{"formula": "the gas-phase ligand exchange ReF6 + TiCl4 → ReClF5 + TiCl3F", "xc": "PW6B95-D3(BJ)//ωB97X-D3(BJ)", "remark": "not checked against measurements; strong spin-orbit coupling is left out", "reaction enthalpy ΔHr (298 K) [kJ mol⁻¹]": -17.3}
{"formula": "gas-phase abstraction Ru(C2H5)Cp(CO)2 + O → Ru(C2H4)Cp(CO)2 + OH", "xc": "r2SCAN-D4//ωB97X-D3(BJ)", "remark": "the same calculation in ωB97M-V missed its lab check on transition metals' reaction enthalpies", "reaction enthalpy ΔHr (298 K) [kJ mol⁻¹]": -75.4}
{"formula": "protonolysis reaction WO(CH3O)2Cl2(g) + CH3OH(g) → WO(CH3O)3Cl(g) + HCl(g)", "xc": "r2SCAN-D4//ωB97X-D3(BJ)", "remark": "the same calculation in ωB97M-V missed its lab check on transition metals' reaction enthalpies", "reaction enthalpy ΔHr (298 K) [kJ mol⁻¹]": 9.7}
{"formula": "gas-phase abstraction reaction of F atoms with In(CH3)3 to give In(CH2)(CH3)2 and HF", "xc": "PBE0-D3(BJ)//ωB97X-D3(BJ)", "reaction enthalpy ΔHr (298 K) [kJ mol⁻¹]": -141.7}